Simulation summary

[PBEsol on HSE06 geometries] corundum (Al2O3), cobalt interstitial (Co_i), Q = +1, S = 1, ~S6: net spin on all the Al atoms = -0.02 electrons, net spin on all the Co atoms = 1.75 electrons, net spin on all the O atoms = 0.27 electrons